Calculated properties

NdRu2Si (space group Cmcm, #63) by r²SCAN+rVV10 → energy of formation -0.62 eV per atom
TlInF4 (space group P21/m, #11) by r²SCAN+rVV10 → energy of formation -2.57 eV per atom
WNi6In (space group P-3m1, #164) by DFT (r2SCAN) → energy of formation -0.03 eV per atom
Zr2GeO6 (space group P2/c) by DFT (r2SCAN) → energy of formation -3.09 eV per atom
PtAg2F (space group R3m, #160) by DFT (r2SCAN) → energy of formation -0.60 eV per atom
GeSb2Se4 (space group R3m, #160) by r²SCAN+rVV10 → energy of formation -0.23 eV per atom
Na2RaBa2HgAs2S2 (space group P-3m1, #164) by DFT (r2SCAN) → energy of formation -1.38 eV per atom
Ni7Cu6AlGe2 (space group Pmmm, #47) by DFT (r2SCAN) → energy of formation -0.18 eV per atom
Sc2Al2C3 (space group R-3m, #166), non-spin-polarized by DFT (r2SCAN) → energy of formation -0.60 eV per atom
InSnNb2S4 (space group P-3m1) by r²SCAN+rVV10 → energy of formation -0.99 eV per atom
BiTaSeS2 (space group Pma2, #28) by r²SCAN+D4 → energy of formation -0.86 eV per atom
MgCdBe2Te4 (space group I-4) by DFT (r2SCAN) → energy of formation -0.61 eV per atom
Zr3Sn2C2 (space group P-3m1, #164) by DFT (r2SCAN) → energy of formation -0.77 eV per atom
Zn5In2Sn5N12 (space group Pc) by r²SCAN+rVV10 → energy of formation -0.15 eV per atom
Tc2MnPd3 (space group P-62m, #189) by DFT (r2SCAN) → energy of formation 0.02 eV per atom
Ni10Cu2Zn4N3 (space group I4/mmm) by DFT (r2SCAN) → energy of formation -0.14 eV per atom